According to r2SCAN+rVV10, tin at the indium position (Sn_In) (site 2 of 2) in CdIn2Se4 in Fmm2 (1 out of 8) has an energy of substitution of 1.4 eV.
At the PET-MAD-S 1.6 (machine-learned potential) level, hafnium at the tantalum position (Hf_Ta) in TaV2 Laves phase in Fd-3m (1 out of 8) shows an energy of substitution of 0.6 eV.
According to N12, palladium at the nickel position (Pd_Ni) in PtNiCu3 in C2 (1 out of 7) (remark: doubtful: it includes the strain energy of another functional's geometry) has an energy of substitution of -0.4 eV.
According to DFT (PBEsol), gallium at the indium position (Ga_In) (4-fold site) in SrPt2In2 in P-1 (1 out of 12) has an energy of substitution of -0.2 eV.
At the mBEEF level, gallium at the zinc position (Ga_Zn) (site 1 of 3) in Hf6CuZn5 in C2/m (1 out of 10) (remark: doubtful: it includes the strain energy of another functional's geometry) shows an energy of substitution of -0.7 eV.
At the SevenNet-0 (machine-learned potential) level, In substituting for Ga (site 3 of 6) in Ga6AlP6As in R3m (1 in 18) shows an energy of substitution of 0.5 eV.
According to DFT (PBEsol), Sn substituting for Nb in CrNbCN in R3m (1 in 7) has an energy of substitution of 5.3 eV.
According to DFT (r2SCAN), arsenic at the sulfur position (As_S) (next to 1 Bi and 2 In) in Bi2InS4I in C2/m (1 out of 24) has an energy of substitution of 2.2 eV.
At the vdW-DF2 level, bismuth at the manganese position (Bi_Mn) (5-fold site) in Mn3N2 in I4/mmm (1 out of 24) (remark: doubtful: it includes the strain energy of another functional's geometry) shows an energy of substitution of 5.8 eV.
At the hybrid DFT (HSE06) level, Rh substituting for V in A15 V3Au in Pm-3n (1 in 24) shows an energy of substitution of -0.6 eV.
According to hybrid DFT (HSE06), calcium at the lead position (Ca_Pb) (site 2 of 2) in Pb3O4 in Pbam (1 out of 12) has an energy of substitution of -3.5 eV.
At the PET-OMat-S (machine-learned potential) level, zirconium at the niobium position (Zr_Nb) in Ba2BiNbO6 in I4/m (1 out of 4) shows an energy of substitution of -1.0 eV.
At the r2SCAN+rVV10 level, selenium at the phosphorus position (Se_P) in ordered CdSiP0.5As1.5 in C2 (1 out of 4) shows an energy of substitution of 0.8 eV.
According to hybrid DFT (HSE06), manganese at the iridium position (Mn_Ir) (site 1 of 3) in La2TiIr4Ge3 in C222 (1 out of 12) (remark: doubtful: it includes the strain energy of another functional's geometry) has an energy of substitution of 1.4 eV.
At the MACE-MPA-0+D3(BJ) (machine-learned potential) level, antimony at the germanium position (Sb_Ge) in cubic antiperovskite Ca3GeO in Pm-3m (1 out of 8) shows an energy of substitution of -0.9 eV.
At the hybrid DFT (HSE06) level, Sc substituting for Ti in TiMo4 in R-3m (1 in 7) shows an energy of substitution of 1.1 eV.
According to r2SCAN+SOC, gallium at the lead position (Ga_Pb) (site 2 of 7) in Pb7S3Se3Te in P1 (1 out of 14) (remark: doubtful: it includes the strain energy of another functional's geometry) has an energy of substitution of 0.5 eV.
According to rSCAN, antimony at the magnesium position (Sb_Mg) (site 1 of 2) in ordered Mg0.75Cd0.25O in Pmn2_1 (1 out of 12) (remark: doubtful: it includes the strain energy of another functional's geometry) has an energy of substitution of 5.8 eV.
At the DFT (r2SCAN) level, V substituting for Si in TaSi2 in P3212 (1 in 18) shows an energy of substitution of 1.3 eV.
According to hybrid DFT (HSE06), cadmium at the gallium position (Cd_Ga) (site 2 of 3) in Ca2PtPd3Ga4 in C222 (1 out of 12) has an energy of substitution of 0.5 eV.
According to DFT (PBEsol), copper at the silver position (Cu_Ag) in AgAuS2 in P-1 (1 out of 9) has an energy of substitution of 0.0 eV.
According to WC, nitrogen at the sulfur position (N_S) in ordered YTe0.5S0.5 in P6_3/mmc (1 out of 8) (remark: doubtful: it includes the strain energy of another functional's geometry) has an energy of substitution of 1.0 eV.
According to DFT-LDA, lead at the zirconium position (Pb_Zr) in Sc2ZrN3 in P-3m1 (1 out of 4) (remark: doubtful: it includes the strain energy of another functional's geometry) has an energy of substitution of 7.9 eV.
According to hybrid DFT (HSE06), germanium at the gallium position (Ge_Ga) in SrGaSiH in P3m1 (1 out of 9) (remark: doubtful: it includes the strain energy of another functional's geometry) has an energy of substitution of 1.2 eV.
According to hybrid DFT (HSE06), zinc at the aluminum position (Zn_Al) (site 1 of 3) in Ga3Al3P5Sb in P3m1 (1 out of 9) has an energy of substitution of 0.4 eV.
At the DFT (PBEsol) level, tantalum at the hafnium position (Ta_Hf) in vacancy-ordered double perovskite Rb2HfCl6 (1 out of 4) shows an energy of substitution of 3.2 eV.
At the DFT (r2SCAN) level, hafnium at the zirconium position (Hf_Zr) (11-fold site) in Zr6Bi2As in P31m (1 out of 18) shows an energy of substitution of 0.5 eV.
According to DFT (r2SCAN), gallium at the nickel position (Ga_Ni) in NiSi in Pmmn (1 out of 16) has an energy of substitution of 3.1 eV.
According to r2SCAN+D3(BJ)+SOC, bismuth at the tellurium position (Bi_Te) (site 5 of 5) in ordered Mg0.2Hg0.8Te in Cm (1 out of 15) (remark: doubtful: it includes the strain energy of another functional's geometry) has an energy of substitution of 1.4 eV.
According to DFT (r2SCAN), titanium at the chromium position (Ti_Cr) in WCr2 in Fd-3m (1 out of 16) has an energy of substitution of -0.1 eV.
According to DFT (r2SCAN), gallium at the aluminum position (Ga_Al) in ordered In0.5Al0.5As0.5Sb0.5 in R3m (1 out of 7) has an energy of substitution of 0.2 eV.
At the DFT (r2SCAN) level, gold at the silver position (Au_Ag) (13-fold site) in Ag4CuIn in P4/mmm (1 out of 16) shows an energy of substitution of -0.4 eV.